Crystal & Case & Functional & Remark & Result \\
\hline
a free-standing (001) film of 6 cation layers cut from monoclinic (P21/c) HfO2 & with 1 × (O replaced by 2 F) on each face per 26 Å² cell & r²SCAN+rVV10 & not checked against measurements & deviation of the cation interplanar spacing d_1,2 from its bulk value (planes indexed from the surface, averaged over the two film surfaces) -0.5 %; deviation of the cation interplanar spacing d_2,3 from its bulk value (planes indexed from the surface, averaged over the two film surfaces) 0.2 %; deviation of the cation interplanar spacing d_3,4 from its bulk value (planes indexed from the surface, averaged over the two film surfaces) 0.1 % \\
free-standing rutile (P42/mnm) SnO$_2$(101) slab with 6 cation layers & with 1 × (3 O replaced by 2 N) on each face per 27 Å² cell & r²SCAN+rVV10 & not checked against measurements & deviation of the cation interplanar spacing d_1,2 from its bulk value (planes indexed from the surface, averaged over the two film surfaces) -16.9 %; deviation of the cation interplanar spacing d_2,3 from its bulk value (planes indexed from the surface, averaged over the two film surfaces) 0.6 %; deviation of the cation interplanar spacing d_3,4 from its bulk value (planes indexed from the surface, averaged over the two film surfaces) -0.2 % \\
freestanding ($\bar{1}$01)-oriented monoclinic ZrO$_2$ (P21/c) thin film with a thickness of 8 cation layers & with 1 × (O replaced by 2 F) on each face per 35 Å² cell & r²SCAN+rVV10 & not checked against measurements & deviation of the cation interplanar spacing d_1,2 from its bulk value (planes indexed from the surface, averaged over the two film surfaces) -6.3 %; deviation of the cation interplanar spacing d_2,3 from its bulk value (planes indexed from the surface, averaged over the two film surfaces) 4.1 %; deviation of the cation interplanar spacing d_3,4 from its bulk value (planes indexed from the surface, averaged over the two film surfaces) 0.7 %; deviation of the cation interplanar spacing d_4,5 from its bulk value (planes indexed from the surface, averaged over the two film surfaces) 0.3 % \\
free-standing (010) slab of polar orthorhombic (Pca21) Hf$_{0.5}$Zr$_{0.5}$O$_2$ with 6 cation layers & polar axis c, Hf and Zr in alternate planes, with 1 HF taken up on each face per 27 Å² cell & r²SCAN+rVV10 & not checked against measurements & deviation of the cation interplanar spacing d_1,2 from its bulk value (planes indexed from the surface, averaged over the two film surfaces) -1.3 %; deviation of the cation interplanar spacing d_2,3 from its bulk value (planes indexed from the surface, averaged over the two film surfaces) 0.2 %; deviation of the cation interplanar spacing d_3,4 from its bulk value (planes indexed from the surface, averaged over the two film surfaces) -0.5 % \\